Computed values

When SrCaTi2SnO8 [Cm] is calculated with rigid-ion Morse (force field) (remark: doubtful: the cell is unstable against strain in DFT), the shear modulus (Hill average) is 39.77 GPa, the Young's modulus (Hill average) is 106.7 GPa, the Poisson's ratio (Hill average) is 0.341, the longitudinal speed of sound in a polycrystal is 6.145 km/s, the transverse speed of sound in a polycrystal is 3.016 km/s and the elastic Debye temperature is 421.1 K.

When Hf2NSe [P6_3/mmc] is calculated with SevenNet-0 (machine-learned potential), the shear modulus (Hill average) is 68.87 GPa, the Young's modulus (Hill average) is 182.2 GPa, the elastic constant C11 is 253.0 GPa, the elastic constant C12 is 110.0 GPa, the elastic constant C13 is 133.0 GPa and the elastic constant C33 is 298.1 GPa.